Calculated properties

Calculations on CaNi2P2 (I4/mmm) with DFT-r2SCAN yield a modulus of rigidity of 81.7 GPa, an elastic modulus of 201 GPa, a Poisson coefficient of 0.23, a D_calc of 5.17 g/cm3, an inverse volume compressibility of 125 GPa and an elastic anisotropy index Aᵁ of 0.27.